Calculated properties

AlB6N4P3 [R3m, #160], -1.5% biaxial strain parallel to (0001)
functional: DFT (r2SCAN)
density of states within about 0.4 eV of the Fermi level: 0.040 states/eV per atom
energy relative to the unstrained cell: 6.830 meV/atom
mean in-plane stress, positive in tension: -8.067 GPa

L12 NbCo3 [Pm-3m]
functional: DFT (r2SCAN)
electron-phonon coupling constant λ: 0.182
electrons' mean free path at 300 K: 13.03 nm

NbGa [Cmcm]
functional: PBEsol+DMFT
largest lasting moment of a d shell in the paramagnet: 0.077 μB
largest instantaneous moment of a d shell: 1.735 μB
mass enhancement of the quasiparticles: 1.111

W3TiC4 [Amm2, #38]
functional: DFT (r2SCAN)
density: 12.84 g/cm³
mean distance to the nearest neighbour: 2.176 Å
lattice constant a: 2.925 Å
lattice constant b: 5.628 Å
lattice constant c: 10.18 Å
mean distance from the Ti site to its 6 nearest neighbours: 2.228 Å